{"formula": "gaseous Te(vinyl)2", "case": "name: divinyltellurium", "xc": "binary-encounter-Bethe (BEB) theory on Hartree-Fock orbitals with an ωB97M-V threshold", "remark": "not checked against measurements", "electron-impact ionization rate coefficient (Maxwellian electrons, kT = 2 eV) [m³/s]": 1e-15, "electron-impact ionization rate coefficient (Maxwellian electrons, kT = 3 eV) [m³/s]": 5.8e-15, "electron-impact ionization rate coefficient (Maxwellian electrons, kT = 5 eV) [m³/s]": 2.9e-14, "electron-impact ionization rate coefficient (Maxwellian electrons, kT = 10 eV) [m³/s]": 1.2e-13}
{"formula": "an O vacancy with 2 N in place of 2 O beside it near the interface of amorphous HfO2 on amorphous InGaZn4O7", "case": "0.6 Å into the amorphous InGaZn4O7 from interface 1", "xc": "HISS", "remark": "one site in one model; one charge is only metastable; the glass itself may hold the carrier; the defect moves or rebonds away from this site; includes a wider rearrangement of the stack; the same calculation in HSE06 missed its lab check", "transition level above valence band of amorphous InGaZn4O7 (+2/+1) [eV]": 3.60}
{"formula": "monoclinic HfO2", "sg": "P21/c", "case": "F on O's site, charge +1, on the O site with 3 Hf at 2.04 to 2.14 Å", "xc": "r2SCAN", "remark": "such values missed their lab check, which had only other elements; the frozen core may make Hf's shifts 10 to 20% too large", "initial-state Hf 4f binding-energy shift from the perfect crystal (one atom 2.2 Å from the defect's centre, the lower in value of 2 sorts there) [eV]": 0.42, "initial-state Hf 4f binding-energy shift from the perfect crystal (one atom 2.2 Å from the defect's centre, the higher in value of 2 sorts there) [eV]": 0.52, "initial-state Hf 4f binding-energy shift from the perfect crystal (one atom 2.3 Å from the defect's centre) [eV]": 0.43, "initial-state Hf 4f binding-energy shift from the perfect crystal (one atom 3.6 Å from the defect's centre) [eV]": 0.20}
{"formula": "α-TeO2", "case": "Sn substitutional on Te (Sn(Te)), best-case growth conditions for incorporation, μ_Sn = -2.64 eV and μ_Te = 0 eV with the elemental standard states as zero", "xc": "r²SCAN with HSE06 band edges", "remark": "not checked against measurements", "formation energy with Fermi level at valence band top (charge 0) [eV]": 2.09, "formation energy with Fermi level at valence band top (charge -1) [eV]": 4.45, "formation energy with Fermi level at valence band top (charge -2) [eV]": 6.85, "formation energy with Fermi level in mid gap [eV]": 2.09}
{"formula": "amorphous InGaZnO4", "case": "O atom (neighbours Ga at 1.82 Å (which has 4 O), Zn at 1.91 Å (4 O), Zn at 2.01 Å (4 O); 3.04 Å from the defect) at an O vacancy holding one H (charge +1; as H on metal; the missing O was bonded to 1 Ga and 3 Zn; nearest metals Zn at 1.8 Å, Zn at 1.9 Å, Zn at 2.6 Å, Ga at 3.0 Å and In at 3.4 Å)", "xc": "r2SCAN", "remark": "such values missed their lab check; a learned potential made the glass", "quadrupole coupling C_Q of ¹⁷O [MHz]": 4.75, "field-gradient asymmetry η": 0.78}
{"formula": "diamond (C)", "case": "Nb at a substitutional site (Nb(C)), q = +1, with off-site relaxation of the niobium atom", "xc": "PBEsol", "remark": "from a small supercell, whose images affect the defect strongly", "on-site force constant of Nb (softest direction) [eV/Å²]": 32.9, "on-site force constant of Nb (intermediate direction) [eV/Å²]": 67.0, "on-site force constant of Nb (stiffest direction) [eV/Å²]": 67.0}
{"formula": "splitting of chemisorbed MoOBr4 into adsorbed MoOBr3 and a bromine adatom on Si-terminated Mo3Si(110)", "xc": "rev-vdW-DF2", "remark": "this method puts whole depositions too far uphill", "reaction energy (each species adsorbed separately) [eV]": -0.71}
{"formula": "GaN(10-10) with each surface Ga terminated by one F and each surface N by one H", "case": "etch step *NH + HCl(g) → Cl (on 1 Ga) + *NH-H (HCl splitting its H-Cl bond), in-plane cell area of 0.99 nm²", "xc": "r²SCAN+rVV10", "remark": "not checked against measurements", "adsorption energy before reaction (negative if bound) [eV]": -0.50, "reaction energy (from the separated reactants to the product) [eV]": 0.87}
{"formula": "bare Pt(111)", "case": "reaction butanal → C4H7O* + H* (by C-H scission), 1.07 nm² cell, gas at 10 Pa", "xc": "transition-state theory on rev-vdW-DF2//r²SCAN+rVV10", "remark": "this method missed its lab check on sticking probabilities; assumes that the H is carried off; its electronic state is in doubt", "log10 of the net rate per site in s⁻¹, ignoring competing reactions (150 °C)": 4.3, "log10 of the net rate per site in s⁻¹, ignoring competing reactions (250 °C)": 3.6, "log10 of the net rate per site in s⁻¹, ignoring competing reactions (350 °C)": 2.8, "log10 of the net rate per site in s⁻¹, ignoring competing reactions (450 °C)": 2.2}
{"formula": "zinc-blende GaAs", "case": "C in an interstitial position (C(i)), charge +1, spin 1/2, about C2v symmetry, nucleus: As with 4 Ga at 2.43 to 2.46 Å, 5.55 Å from the atom with the most spin, mean of 4 alike", "xc": "r²SCAN on HSE06 geometries", "quadrupole coupling eQVzz/h of ⁷⁵As [MHz]": 6.27, "net spin on the atom (in its Voronoi cell) [electrons]": 0.012}
{"formula": "decomposition of surface-bound CF2O to surface-bound CFO and fluorine adatom on Ru(0001)", "xc": "r²SCAN+rVV10//rev-vdW-DF2", "remark": "the same calculation in rev-vdW-DF2 missed its lab check", "activation barrier from the adsorbed reactant [eV]": 0.05, "energy of the transition state relative to the gas-phase reactant [eV]": -1.07}
{"formula": "ZrO2 (Pca2₁)", "case": "biaxial strain -3% in the (001) film plane, domain-wall-free switching through Pbcm with oxygen anions penetrating the cation planes", "xc": "r²SCAN+rVV10", "volume per cation site (at the transition state) [Å³]": 32.34, "theoretical band gap (at the transition state) [eV]": 4.22}
{"formula": "amorphous Si3N4 with 4.3 NH2 and 4.3 NH per nm²", "case": "tetrakis(dimethylamido)titanium adsorbed on a full inhibitor layer of acetylacetone (enol) (bound by Hacac + NH2* → C5H7O2* + NH3; 3.4 per nm²), 1.16 nm² cell", "xc": "transition-state theory on ωB97M-V//r²SCAN+rVV10", "remark": "not checked against measurements; one patch of a glass that a learned potential made; the slab has a lower form; with estimated vibrations", "Arrhenius activation energy of molecular desorption (250 °C) [eV]": 0.71, "log10 of the rate constant of molecular desorption in s⁻¹ (150 °C)": 10.4, "log10 of the rate constant of molecular desorption in s⁻¹ (250 °C)": 12.0, "log10 of the rate constant of molecular desorption in s⁻¹ (350 °C)": 13.1}
{"formula": "the gas-phase ligand exchange TiCpCl3 + AlH3 → TiHCpCl2 + AlH2Cl", "xc": "CCSD(T)//ωB97X-D3(BJ)", "remark": "not checked against measurements", "reaction enthalpy at 298 K [kJ/mol]": -12.7}
{"formula": "HF on α-cristobalite SiO2(101) with 2.4 trimethylsiloxy and 2.4 OH groups per nm²", "case": "molecular adsorption, coverage 0.61 nm⁻²", "xc": "HSE06-D3//r²SCAN+rVV10", "remark": "not checked against measurements; one of several forms of this termination", "adsorption energy (negative if bound) [eV]": -0.61}
{"formula": "the gas-phase ion-pair formation e⁻ + SiF(NH2) → Si(NH2)⁺ + F⁻ + e⁻", "xc": "B2GP-PLYP-D3(BJ)//ωB97X-D3(BJ)", "remark": "not checked against measurements", "thermochemical threshold energy at 0 K [eV]": 9.71}
{"formula": "reaction Ni(EtCp)* → Ni(cyclo[C(CHCH3)CHCHCHCH])* + H* on Ni-terminated δ-Ni2Si(100) (axes b < a < c)", "xc": "harmonic transition-state theory on optB88-vdW//rev-vdW-DF2", "remark": "the same calculation in rev-vdW-DF2 missed its lab check on barriers; the barrier may be too low, as DFT didn't follow the whole path", "log10 of the forward rate constant in s⁻¹ (200 °C)": 10.8, "log10 of the forward rate constant in s⁻¹ (300 °C)": 11.2, "log10 of the forward rate constant in s⁻¹ (400 °C)": 11.5, "log10 of the backward rate constant in s⁻¹ (300 °C, per site at unit coverages)": 8.4}
{"formula": "Ag_4 supported on CH3-passivated Si(111), every top-layer Si atom capped by a single CH3", "case": "before reaction with the surface", "xc": "HSE06+D3(BJ)//r²SCAN+rVV10", "remark": "the same calculation in r2SCAN+rVV10 missed its lab check; the flat form may be barely stable, or a saddle", "energy of the heaped or upright form less the flat-lying form [eV]": -0.08}
{"formula": "Zn-Si co-doped wurtzite AlN with 16.7% Zn and 16.7% Si on the cation sites", "case": "(0001) film, equibiaxial strain -1%, one SQS realization (Al32Zn8Si8N48), single polarization domain", "xc": "PBEsol", "remark": "not checked against measurements", "piezoelectric constant e33 [C/m²]": 1.10, "piezoelectric constant e31 [C/m²]": -0.63, "piezoelectric constant e15 [C/m²]": -0.41, "piezoelectric constant e31,f of a clamped film [C/m²]": -0.94}
{"formula": "reaction AlH3(N(CH3)3)* → AlH3* + N(CH3)3* on Al-terminated θ-CuAl2(001) precovered with 2.2 dmap per nm²", "case": "1.83 nm² cell, dmap: 1-dimethylamino-2-propoxide", "xc": "rev-vdW-DF2", "remark": "this method missed its lab check on clean surfaces' barriers; the surface itself rearranges; no saddle, and the path may rise further", "energy of the proposed path's top above the adsorbed reactant [eV]": 0.22, "energy of the proposed path's top relative to the gas-phase reactant [eV]": -0.76}
{"formula": "fcc Al(111) under a graphene monolayer", "case": "surface cell area 111 Å²", "xc": "r²SCAN + Boltzmann transport", "remark": "this method missed its lab check", "diffuseness 1 - p of electron scattering (share of drift momentum lost, 0 if specular)": 0.477, "added resistivity times thickness per surface of a thick film [μΩ cm nm]": 4.52}
{"formula": "anatase (TiO2)", "case": "Zr(i) migration, path: the lowest for long-range travel, charge +4", "xc": "PBEsol", "remark": "not checked against measurements", "migration barrier [eV]": 1.91, "migration volume (positive if pressure raises the barrier) [Å³]": -2.8, "slope of the migration barrier with tensile biaxial strain in the (001) plane [meV/%]": 35, "slope of the migration barrier with tensile strain under uniaxial stress along [100] (minimum over orientations) [meV/%]": -101, "slope of the migration barrier with tensile strain under uniaxial stress along [100] (maximum over orientations) [meV/%]": 131}
{"formula": "an isolated pair of neutral Al and Sr atoms", "case": "lowest electronic state found, head-on collision, by centre-of-mass energy", "xc": "scalar-relativistic r²SCAN", "remark": "not checked against measurements", "distance of closest approach (at 1 eV) [Å]": 2.246, "distance of closest approach (at 3 eV) [Å]": 2.024, "distance of closest approach (at 10 eV) [Å]": 1.669, "distance of closest approach (at 30 eV) [Å]": 1.350, "distance of closest approach (at 100 eV) [Å]": 1.021, "distance of closest approach (at 300 eV) [Å]": 0.733}
{"formula": "4H-SiC", "sg": "P63mc", "case": "Sn on Si's site, on the 2b site with 4 C neighbours at a mean 1.89 Å", "xc": "HSE06", "only stable charge [e]": 0.00}